Simulation summary

compound	symmetry	system	functional	remark	result
amorphous InGaZnO4 of low density (5.24 g/cm³)	-	O atom (bonded to 2 Ga and 1 Zn; 3.08 Å from the defect) at an O vacancy holding one H (charge -1; as H on metal; the missing O was bonded to 2 In and 2 Zn; nearest metals In at 1.7 Å, Zn at 1.8 Å, In at 2.1 Å, Zn at 2.3 Å and Ga at 3.4 Å)	r²SCAN	not checked against measurements; a learned potential made the glass; it may ionize in a larger cell; metals trap two of the electrons, and in HSE06 such forms are almost never as stable as charge +1; without the cell's charged background, about 0.2 eV higher per unit of positive charge; with the core hole its sign may differ	initial-state oxygen 1s core-electron binding energy minus its mean value in the film without defects -0.03 eV; O 1s BE shift (initial state only, same atom, defective minus pristine) -0.05 eV
a free-standing (001) film of 6 cation layers cut from polar orthorhombic (Pca21) ZrO2	-	polar axis c, with 3 H2O taken up on each face and 1 × (H⁺ taken off on the positive face and H⁺ added on the negative face) per 27 Å² cell	HSE06 on r2SCAN+rVV10 geometries	not checked against measurements; rough, as the bare film leaves this phase	energy change per cell on H2O uptake, relative to the bare film (negative if favourable) -6.089 eV
TaSi2	P6222	off-center F on Ta's site	r²SCAN	not checked against measurements	formation energy relative to the most stable F site in the extreme Ta-rich limit, where a native defect has zero formation energy 3.69 eV; formation energy relative to the most stable F site in the extreme Si-rich limit, where a native defect has zero formation energy 0.00 eV; formation energy relative to the most stable F site, at the midpoint of the chemical potential range 0.57 eV
Ruddlesden-Popper-type Ca2ZrO4	-	(001) film at +2% biaxial strain, space group Pbca, the ideal Ruddlesden-Popper cell's axes a ≤ b, single domain at 0 K and fixed strain	LDA	not checked against measurements	avg. static dielectric constant κ 23.3; static relative permittivity along the film normal 14.0; ε_a(0) 28.0; total (electronic + ionic) dielectric constant along b 28.0; static relative permittivity along the c axis 14.0